DFT results

Crystal; Case; Method; Remark; Highest occupied level of the slab (before the step, relative to vacuum) [eV]; Lowest unoccupied level of the slab (before the step, relative to vacuum) [eV]
F/SiO2(0001) (α-quartz, F coverage 9.7 nm⁻²); etch step (*O)2SiF2 + CH3F(g) → (*O)SiF3 + *OCH3 (CH3F breaking the Si-O back bond), simulation box with 1.44 nm² in-plane area; r2SCAN+rVV10; one edge is a state of the slab's back; -9.36; -2.79
slab of Si(110) whose top-layer atoms are each capped with one H; etch step (*Si)(*SiH)2Si(OH) + H2O(g) → (*SiH)2Si(OH)2 + *SiH (H2O breaking the Si-Si back bond), simulation box with 1.25 nm² in-plane area; r2SCAN+rVV10; its k-points omit Γ, so the gap may be too wide; -5.38; -3.31